Si [Fd-3m], interstitial Ta at the Frank partial of vacancy type, Burgers vector 1/3⟨111⟩, line along ⟨110⟩, fault plane (111), core structure: 5/7 ring, with every atom fourfold, one defect per 15.4 Å of line | r²SCAN | distance from Ta to its nearest atom (at the core, charge 0): 2.44 Å | Löwdin charge of Ta (at the core, charge 0): 0.16 e | Hirshfeld moment of Ta (at the core, charge 0): 0.26 μB | distance of its best site from the core's centre (charge 0): 1.7 Å | excess Voronoi volume of its best site in the clean core (charge 0): 2.8 %